{"compound": "bare CoSi2(111), ending in a Si-Co-Si trilayer", "system": "In atom (in CH3In; bonded to C, and to 3 Si and 3 Co of the surface) of reacted InMe3 (split into CH3In (on Co and Si), CH3 (on Co and Si) and CH3 (on Si)), coverage 0.91 per nm²", "method": "r2SCAN+rVV10", "remark": "other products may be lower", "d(In–C) [angstrom]": 2.16, "smallest r(In–Si) to a substrate atom [angstrom]": 2.71, "maximum In–Si bond distance to the substrate [angstrom]": 2.73, "smallest r(In–Co) to a substrate atom [angstrom]": 2.90, "maximum In–Co bond distance to the substrate [angstrom]": 3.05, "vertical offset Δz from the highest non-H atom of the pre-adsorption surface [angstrom]": 1.5}